Q: What does MVS give for a (1 1 0)-oriented surface of Co-Zn-Al compound Co₂ZnAl₃ in P4/mmm (8.1 Å thick film)?
A: The work function φ is 4.53 eV.

Q: What does r2SCAN give for a (101̄1)-oriented surface of Ti-Cr compound Ti₇Cr₆ in R3̄m (12.3 Å thick film)?
A: The work function φ is 3.78 eV.

Task: estimate the HSE06 result for a (1 0 0)-oriented surface of Ca-Zn-Ga-Al compound CaZn₂GaAl in Imm2 (10.2 Å thick film).
Answer: work function φ 3.95 eV

Q: What does r2SCAN+SOC give for a (112̄0)-oriented surface of HfPo in P6₃/mmc (5.6 Å thick film)?
A: The work function φ is 3.58 eV.

Task: estimate the r2SCAN result for a (0 1 0)-oriented surface of V-Mo-Ru compound V₃Mo₂Ru in Cmmm (19.2 Å thick film).
Answer: work function φ 4.56 eV

Q: What does HISS give for a (0 0 1)-oriented surface of Au-Cu-In compound Au₈CuIn₂ in Immm (17.7 Å thick film)?
A: The work function φ is 4.52 eV.

Q: What does r2SCAN give for a (1 1 0)-oriented surface of Ta-Mo-Fe compound Ta₃Mo₂Fe in P4/mmm (4.5 Å thick film) (remark: doubtful)?
A: The work function φ is 4.56 eV.

Q: What does r2SCAN+SOC give for a (1 1 0)-oriented surface of Y-Zn-Al compound Y₄ZnAl₃ in P4/mmm (10.0 Å thick film)?
A: The work function φ is 3.38 eV.

Task: estimate the HISS result for a (111) film of YbPb3 (about 8 Å thick, with Pd for the outermost Pb).
Answer: work function φ 3.44 eV

Task: estimate the HSE06 result for a (101̄0) thin film of Ca-Mg-Rh compound Ca₂MgRh₃ (about 10 Å thick, orientation given in the ordered crystal's axes, with barium in place of the outermost calcium).
Answer: work function φ 2.04 eV

Q: What does r2SCAN+rVV10 give for a (1 1 1)-oriented surface of bcc Sr (13.5 Å thick film)?
A: The work function φ is 2.56 eV.
In the lab, Sr (fcc, Fm-3m) shows a work function of 2.74 eV (photoelectric).

Q: What does HSE12s give for a (1 0 0)-oriented surface of CaCo₂BP in I4mm (7.2 Å thick film)?
A: The work function φ is 4.07 eV.

Q: What does HSE06 give for a (101̄1) thin film of Pt₂B (platinum boride) (≈10-Å-thick layer)?
A: The work function φ is 5.15 eV.

Q: What does r2SCAN give for a (1 1 0)-oriented surface of Hf-Mn-In compound Hf₂MnIn in P4/mmm (6.6 Å thick film)?
A: The work function φ is 4.46 eV.

Q: What does PBEsol give for a (1 0 0)-oriented surface of YIrSi₃ (yttrium iridium silicide) in I4mm (8.3 Å thick film)?
A: The work function φ is 4.31 eV.

Q: What does rVV10 give for a free-standing 2D crystal of HfVSe₄ (hafnium vanadium selenide) in P2₁/m (number of layers: 1)?
A: The work function φ is 5.58 eV.

Q: What does r2SCAN give for a (0 0 1)-oriented surface of Nb-Pd compound Nb₈Pd in Fmmm (20.6 Å thick film)?
A: The work function φ is 4.58 eV.

Task: estimate the PBEsol result for a (0 1 0)-oriented surface of Cu₂O₃ (copper oxide) in Fdd2 (14.9 Å thick film).
Answer: work function φ 6.70 eV

Task: estimate the HSEsol result for a (0 1 0)-oriented surface of Mg-Ag-In compound Mg₂Ag₃In in Cmmm (20.8 Å thick film).
Answer: work function φ 4.37 eV

Q: What does SOGGA give for a (0 1 0)-oriented surface of ordered TiTa₀.₅Nb₁.₅ in P1̄ (16.0 Å thick film)?
A: The work function φ is 3.67 eV.

Task: estimate the r2SCAN result for a (112̄0)-oriented surface of BaSrPtGe (barium strontium platinum germanide) in R3m (6.6 Å thick film).
Answer: work function φ 2.74 eV

Task: estimate the r2SCAN+rVV10 result for a (1 1 0)-oriented surface of Ti-Au-Al compound TiAuAl in I4mm (4.1 Å thick film).
Answer: work function φ 4.52 eV

Task: estimate the PBEsol result for a (0 1 0)-oriented surface of Rb₂ZnGe (rubidium zinc germanide) in Cmcm (15.7 Å thick film).
Answer: work function φ 2.48 eV

Task: estimate the PBEsol result for a (112̄0)-oriented surface of Nb₃VGa₂C₂ (niobium vanadium gallium carbide) in P3m1 (6.1 Å thick film).
Answer: work function φ 3.66 eV